formula  symmetry  case  method  computed band gap [eV]  observed
TiAl7  P2/m, monoclinic  -  HSE06  0.00  -
magnesium orthovanadate  Cmce, orthorhombic  (100) in-plane biaxial strain of +1.5%  DSH  6.77  unstrained Mg3V2O8 (Cmce): optical gap 3.85 eV (fundamental absorption boundary, optical absorption)